Simulation summary

[PW91] rock-salt tantalum carbide (remark: doubtful): DOS within ~0.4 eV of E_F = 0.311 states/eV per atom
[LDA] HfZr7N8 (C2/m): DOS within ~0.4 eV of E_F = 0.340 states/eV per atom